Simulation summary

Within HSE06@PBE, Y2HfSiO7 [Cm, no. 8] is found to have a calculated band gap of 6.45 eV.
ordered Sn0.5Ge0.25Si0.25 [P3m1, no. 156] was studied in GGA-PBEsol, where its lattice constant a equals 4.240 Å and its lattice constant c equals 14.16 Å.
Within LDA, TiSnSe4 [P2_1/m, no. 11] is found to have a density of states within about 0.4 eV of the Fermi level of 0.311 states/eV per atom.
A neutral gallium-site vacancy in Sc2GaN3 [P-3m1, no. 164] (24-atom cell) was studied in GGA-PBE, where its mean outward shift of the defect site's first shell of neighbours equals 0.117 Å and its largest shift of a host atom equals 0.117 Å.
A film, in (101) orientation, of CaCo2As2 (about 11 Å thick (on the ordered crystal's own axes), with Sb for the outermost As) was studied in rVV10, where its density of states within about 0.2 eV of the Fermi level equals 0.820 states/eV per atom and its largest spin moment on one atom equals 0.000 μB.
Within GGA-PBEsol, manganese replacing lithium in LiPdAl2 [Fm-3m, no. 225] (1 in 8) is found to have a density of states within about 0.4 eV of the Fermi level of 0.279 states/eV per atom.
Aluminum replacing germanium in a sheet of SnGeSSe3 (16.7% Al) was studied in r²SCAN (remark: doubtful), where its work function equals 6.20 eV.
N substituting for O (site 2 of 4) in GeSi3O8 [C2] (12.5% N) was studied in r2SCAN+D3(BJ), where its net spin moment of the cell equals 1 μB and its largest spin moment on one atom equals 0.600 μB.